Computed values

formula & symmetry & system & method & result & lab value \\
\hline
α-cadmium(II) chromate & - & - & DFT-HSE06 & computed smallest direct band-gap energy E_g,dir 3.53 eV; computed E_g^SOC 3.53 eV & - \\
ordered Mg0.5Zn0.5O & R-3m, rhombohedral & - & DFT-HSE06 & formation energy from the elements -2.11 eV/atom & - \\
Cd(C5H3O2N2)(N3) & P21/c & - & DFT-r2SCAN & net magnetic moment μ 0.00 Bohr magnetons per atom & - \\
BaPt2P3 & P2_1/c, monoclinic & - & r²SCAN+rVV10 & net magnetic moment μ 0.00 Bohr magnetons per atom & - \\
Sr2AgIn3 & Cm, monoclinic & - & DFT-r2SCAN & bulk modulus 42 GPa & - \\
Ni3Ga & Pm-3m & - & DFT-r2SCAN & net magnetic moment μ 0.24 Bohr magnetons per atom & Ni3Ga (Pm-3m): saturation moment per atom 0.122 μB (doped with 1 at.% Fe; printed per Fe atom, magnetization) \\
Sc6Sn2O & P-3m1, trigonal & - & r²SCAN+rVV10 & bulk modulus 87 GPa & - \\
Nb5P4 & I4/m & (110) surface & DFT-r2SCAN & E_vac − E_F 4.09 eV & - \\